First-principles data

amorphous SiO$_2$ with 4.1 OH/nm², band of the bend of OH bonded to Hf and Si (the lower in wavenumber of 2 such; one mode per cell) at the reacting site before the step (O)2HfCl2* + H2O → (O)2HfCl(OH)* + HCl (earlier: HfCl4 binds at O-H and loses Cl as HCl, then the grafted group loses Cl as HCl to another O-H), lateral cell size 1.5 nm² / rev-vdW-DF2 (remark: not checked against measurements; one small patch, and a learned potential made the glass; less sure, as it couples to atoms that were held) / out-of-plane IR intensity per cell 12 km/mol